Compound & Case & Theory & Integrated spin magnetization in the atom's Voronoi volume [electrons] \\
\hline
Si-I & sulfur-carbon pair (S$_{\mathrm{Si}}$–C$_{\mathrm{i}}$), charge +1, spin 1/2, about Cs symmetry, nucleus: Si with 4 Si at 2.35 Å, 5.43 Å from the atom with the most spin, mean of 2 alike & DD-PBE0 on HSE06 geometries & 0.008 \\